Simulation summary

crystal  method  remark  reaction enthalpy at 298 K [eV]
ruthenium film growth reaction Ru(PF3)5(g) + 15 H2(g) → Ru(s) + 5 PH3(g) + 15 HF(g)  ωB97M-V with measured sublimation enthalpies  this method missed its lab check  9.56
reaction MoO2F2(g) + 8/3 BH3(g) → Mo(s) + 2/3 BF3(g) + 2 BH2OH(g) + H2(g)  ωB97M(2) with measured sublimation enthalpies  the same calculation in ωB97M-V missed its lab check  -5.89